{"formula": "bare Cu(111)", "case": "ordered monolayer of the carboxylic acid C13H23F3O2 (R-COOH → RCOO* + ½ H2, R = 12,12,12-trifluorododecyl), 3.64 molecules per nm², 1 per cell", "xc": "rev-vdW-DF2", "remark": "this kind of calculation missed its lab check; such tilts were far too large", "polar angle of the tail axis measured from the substrate normal [deg]": 48}
{"formula": "clean Ru(0001)", "case": "ordered monolayer of the phosphonic acid C8H19O3P (R-PO(OH)2 → RPO3* + H2, R = octyl), 1-molecule cell, 3.97 molecules/nm²", "xc": "rev-vdW-DF2", "remark": "this kind of calculation missed its lab check; such tilts were far too large", "polar angle of the tail axis measured from the substrate normal [deg]": 44}
{"formula": "bare (111) surface of Cu2O", "case": "ordered monolayer of the phosphonic acid C10H6F17O3P (R-PO(OH)2 → RPO3H* + H*, R = 1H,1H,2H,2H-perfluorodecyl, H* on a surface anion), 1-molecule cell, 3.23 molecules/nm²", "xc": "rev-vdW-DF2", "remark": "this kind of calculation missed its lab check; such tilts were far too large; a non-stoichiometric surface may be more stable; includes a rearrangement of the surface", "polar angle of the tail axis measured from the substrate normal [deg]": 39}
{"formula": "unmodified HfO2(-111) in the monoclinic phase", "case": "ordered monolayer of the thiol C11H25NS (R-SH → RS* + H*, R = 11-aminoundecyl, H* on a surface anion), 1-molecule cell, 2.29 molecules/nm²", "xc": "rev-vdW-DF2", "remark": "this kind of calculation missed its lab check; such tilts were far too large", "polar angle of the tail axis measured from the substrate normal [deg]": 67}
{"formula": "clean Mo(110)", "case": "ordered monolayer of the thiol C4H10S (R-SH → RS* + ½ H2, R = butyl), 1-molecule cell, 4.77 molecules/nm²", "xc": "rev-vdW-DF2", "remark": "this kind of calculation missed its lab check; such tilts were far too large", "polar angle of the tail axis measured from the substrate normal [deg]": 42}
{"formula": "bare α-Al2O3(0001)", "case": "ordered monolayer of the sulfonic acid C10H5F17O3S (R-SO3H → RSO3* + H*, R = 1H,1H,2H,2H-perfluorodecyl, H* on a surface anion), 2.56 molecules per nm², 1 per cell", "xc": "rev-vdW-DF2", "remark": "this kind of calculation missed its lab check; such tilts were far too large", "polar angle of the tail axis measured from the substrate normal [deg]": 55}
{"formula": "clean Co(0001)", "case": "ordered monolayer of the thiol C11H24OS (R-SH → RS* + ½ H2, R = 11-hydroxyundecyl), 1-molecule cell, 4.76 molecules/nm²", "xc": "rev-vdW-DF2", "remark": "this kind of calculation missed its lab check; such tilts were far too large", "polar angle of the tail axis measured from the substrate normal [deg]": 37}
{"formula": "unmodified WO3(001) in the monoclinic phase", "case": "ordered monolayer of the phosphonic acid C12H24F3O3P (R-PO(OH)2 → RPO3H* + H*, R = 12,12,12-trifluorododecyl, H* on a surface anion), 1-molecule cell, 1.84 molecules/nm²", "xc": "rev-vdW-DF2", "remark": "this kind of calculation missed its lab check; such tilts were far too large; protons moved, so the layer isn't quite the equation's product", "polar angle of the tail axis measured from the substrate normal [deg]": 69}
{"formula": "clean W(110)", "case": "ordered monolayer of the thiol C6H5F9S (R-SH → RS* + ½ H2, R = 1H,1H,2H,2H-perfluorohexyl), 1-molecule cell, 2.36 molecules/nm²", "xc": "rev-vdW-DF2", "remark": "this kind of calculation missed its lab check; such tilts were far too large", "polar angle of the tail axis measured from the substrate normal [deg]": 66}